ZrO2:Cd (Pca2₁, 6.25% cation-site substitution, 3.12% of O sites vacant for charge balance), stress-free, one quasi-random Zr30Cd2O62 cell, uniform polarization reversal with oxygen crossing the cation planes, through Pbcm by r²SCAN+rVV10 (remark: this method missed its lab check; real films switch at far lower fields) => intrinsic switching field from the maximum slope of the energy path, forward 15.3 MV/cm, backward-switching intrinsic Ec, from the steepest gradient of the energy–polarization path 15.3 MV/cm
adsorbate-free TiN(100) versus a-Si3N4 with coverages of 4.3 NH2 nm⁻² and 4.3 NH nm⁻², initial uptake of bis(ethylcyclopentadienyl)ruthenium after the inhibitor 1,3-dimethylimidazol-2-ylidene (100 Pa; a full layer wherever it stays), precursor at 10 Pa by transition-state theory on rev-vdW-DF2//r²SCAN+rVV10 (no better than guessing on published processes) (remark: this method missed its lab check on sticking probabilities; first steps on ideal surfaces, not a film's selectivity; one patch of a glass that a learned potential made; the slab has a lower form; this approach missed its lab check on selectivity; uptake on Si3N4 is rough; uptake on TiN(100) is rough) => log10(rate on TiN(100) / rate on Si3N4) at 250 °C 3.3, log10(rate on TiN(100) / rate on Si3N4) at 350 °C 2.9